| Compound | Method | Forward activation barrier from the adsorbed reactant [eV] |
|---|---|---|
| CH3CH2CH2* dissociation to CH3CHCH2* + H* at the (100) surface of rhodium | RPBE//rev-vdW-DF2 | 0.42 |